First-principles data

H-covered GaP(001)-2×2, neutral Se atom on P's site, one H per dimer, 1.18 nm² cell; r2SCAN+rVV10 (remark: includes a rearrangement of the surface); mean length of the Se atom's bonds to the host (in the top atomic layer (a covered site)): 2.53 Å; mean length of the Se atom's bonds to the host (in the top atomic layer (a threefold site next to one anion)): 2.41 Å